Computed values

With transition-state theory on r²SCAN+rVV10, we obtain for the etch step NF3(g) → F (on 1 Si) + NF2 (on 1 Ge) (NF3 breaking its N-F bond) on bare p(2×2)-reconstructed Si0.5Ge0.5(100) with buckled dimers (cell area 1.22 nm²) (remark: not checked against measurements; one random arrangement of the alloy) a log10 of the rate of crossing the barrier in s⁻¹ (from the gas at 1 Torr, per free site, 25 °C) of 3.8, a log10 of the rate of crossing the barrier in s⁻¹ (from the gas at 1 Torr, per free site, 250 °C) of 3.2, a log10 of the rate of crossing the barrier in s⁻¹ (from the gas at 1 Torr, per free site, 600 °C) of 3.2, a log10 of the rate constant of crossing the barrier in s⁻¹ (from the adsorbed state, 25 °C) of 10.5, a log10 of the rate constant of crossing the barrier in s⁻¹ (from the adsorbed state, 250 °C) of 11.6 and a log10 of the rate constant of crossing the barrier in s⁻¹ (from the adsorbed state, 600 °C) of 12.2. With r²SCAN ΔSCF on HSE06 geometries, we obtain for a Zn atom (bonded to 4 O at 1.93 to 2.12 Å; 1.9 Å from the defect's centre; 2.1 Å into the amorphous InGaZnO4 from the interface) at N on O's site with added H (charge +5; spin moment 1 μB; 0.9 Å into the amorphous InGaZnO4 from the interface) in a stack of amorphous InGaZnO4 with an amorphous SiO2 overlayer (model #2) (remark: atoms' shifts narrowly missed their lab check; one small model of the interface; the mean of any spin-split line; includes a wider rearrangement of the stack; an unsure alignment; atoms move off their sites) a core-level Zn 2p binding-energy shift (relative to the mean line inside the amorphous InGaZnO4 without the defect) of 1.98 eV. Calculations on the recoil ejection of HfF2 from the surface of monoclinic HfO2(-111), initially bare, with O replaced by 2 F at 0.8 per nm² (collective outward surface-normal recoil of 21.24 eV on HfF2 with its co-shared ligands, 5 Hf-O and 3 F-Hf substrate bonds, Hf 1.23 Å below the highest atom, 1.31 nm² cell, 0 K, one trajectory, ejecta = kicked atoms and ligands that came along, less those that separated) with r²SCAN molecular dynamics yield a force pulling the departing fragment back (at 13.52 fs) of 8.03 eV/Å, a force pulling the departing fragment back (at 26.99 fs) of 7.79 eV/Å, a force pulling the departing fragment back (at 41.92 fs) of 5.73 eV/Å, a force pulling the departing fragment back (at 57.28 fs) of 3.61 eV/Å, a force pulling the departing fragment back (at 76 fs) of 5.83 eV/Å and a force pulling the departing fragment back (at 100.72 fs) of 2.31 eV/Å. Calculations on the reaction Si-C + H2S → Si-SH + H-C of one molecule with one Si-C bond in amorphous organosilicate dielectric (SiCOH) with a CH2 bridge fraction of 0.25 (model composition Si32C16O48H32) (single site chosen for a low-energy transition state: bond length 1.87 Å, Si under attack with 2 O and 2 C neighbors, departing C with 2 H and 2 Si neighbors and angles to the bond of 109°, 110° and 111°) with transition-state theory on r²SCAN+rVV10 (remark: not checked against measurements; the glass is a bond-switching model; no tunnelling or back reaction) yield a log10 of the prefactor in s⁻¹ (including the zero-point term, 900 °C) of 12.1. With r²SCAN ΔSCF on r²SCAN+rVV10 geometries, we obtain for a C atom (in C12H31MoN4; bonded to 3 H and N; C-N 1.46 Å; one of 3 alike) of reacted Mo(NtBu)2(NMe2)2 (turned into C12H31MoN4 (with H from the slab, on O)) on a-Al2O3 (7.2 OH/nm²) (0.45 nm⁻² coverage) (remark: its lab check passed, but had no case like this; one small patch, and a learned potential made the glass; the surface is metastable, as it has a lower form; other products may be lower) a core-level C 1s binding energy (from the vacuum level of the adsorbate-free surface, calibrated to one measured line) of 290.60 eV. With r2SCAN meta-GGA, we obtain for an H atom (neighbours Ga at 1.63 Å (which has 4 O), Zn at 1.76 Å (3 O); nearest O at 2.46 and 2.52 Å) at an O vacancy with one H 3.9 Å away (charge -1; as H on metal; the missing O was bonded to 1 Ga and 3 Zn; the metals nearest to the vacant site are Zn at 1.5 Å, Zn at 1.6 Å, Zn at 1.8 Å, Zn at 2.0 Å and Zn at 3.3 Å) in non-crystalline Ga-Zn oxide of metal composition Ga:Zn = 1:2 (remark: such values missed their lab check, which had only other elements; a learned potential made the glass; metals trap two of the electrons, and in HSE06 such forms are almost never as stable as charge +1) a quadrupole coupling C_Q of ²H of 0.089 MHz and a field-gradient asymmetry η of 0.05. Calculations on the vapor-phase conversion of CoCl2 and SiCl3 into CoCl and SiCl4 by an abstraction mechanism with transition-state theory with Eckart tunneling on PBE0-D3(BJ)//ωB97X-D3(BJ) (remark: not checked against measurements; in ωB97M-V at 300 °C it's limited by collisions, so only an upper bound; overstated, as the saddle lies below the reactants) yield a log10 of the rate constant in cm³ molecule⁻¹ s⁻¹ (100 °C, high-pressure limit) of -9.6, a log10 of the rate constant in cm³ molecule⁻¹ s⁻¹ (200 °C, high-pressure limit) of -9.5, a log10 of the rate constant in cm³ molecule⁻¹ s⁻¹ (300 °C, high-pressure limit) of -9.5 and a log10 of the rate constant in cm³ molecule⁻¹ s⁻¹ (400 °C, high-pressure limit) of -9.4. Calculations on the reaction Ir(EtCp)(chd)* → Ir(EtCp)* + chd* on Ir(111) precovered with 3.7 NH per nm² (1.61 nm² cell, chd: 1,3-cyclohexadiene) with rev-vdW-DF2 (remark: this method missed its lab check on clean surfaces' barriers; the layer has a lower arrangement that the search missed; the search may have missed a lower arrangement of the layer; the clean surface's value is doubtful; DFT didn't follow the whole path; it binds differently on the clean surface) yield an energy of the transition state less that on the clean surface, both relative to the gas of 1.31 eV.